crystal & system & functional & remark & binding energy E$_b$ of the zirconium 3d5/2 level with respect to the vacuum level of the surface without adsorbates (calibrated to one measured line) [eV] \\
\hline
hydroxylated m-ZrO$_2$($\bar{1}$11) at a bridging OH coverage of 4.5 nm⁻² & surface Zr atom (bonded to 6 O, and to O of the adsorbate; 1.6 Å below the adsorbate-free surface's top heavy atom) beside intact adsorbed W(CO)6, coverage 0.75 per nm² & HSE06 ΔSCF on r2SCAN+rVV10 geometries & its lab check passed, but had no case like this; its calibration, in a metal, may not carry over; less sure for a transition metal in a compound & 185.92 \\